According to DFT (r2SCAN), LaNiBi in F-43m (+3.6% shear strain between [001] and [110]) has a computed smallest valence-to-conduction band gap at the same k-point of 0.752 eV.

At the PET-MAD-S 1.6 (machine-learned potential) level, cubic ZrCu$_4$Al in F$\bar{4}$3m shows a lowest zone-centre optic mode frequency (negative when imaginary) of 102.7 cm^-1.